Computed values

[r2SCAN+rVV10] amorphous SiO2 with 4.1 OH per nm², band of the antisymmetric N-C stretch of CH3 bonded to N (mixed with the rock of CH3 bonded to N; one mode per cell) at the reacting site before the step O-H* + (O)2Hf(C5H5)(NMe2)* → (O)3Hf(C5H5)* + HNMe2 (earlier: HfCp(NMe2)3 binds at O-H and loses NMe2 as HNMe2, then the grafted group loses NMe2 as HNMe2 to another O-H), 1.5 nm² cell (remark: one small patch, and a learned potential made the glass): mean bond distance of the stretching bonds = 1.453 Å, Cartesian harmonic force constant k coupling the two atoms along their bond = 19.9 eV/Å², fraction of the band's vibrational character from the assigned motion = 77 %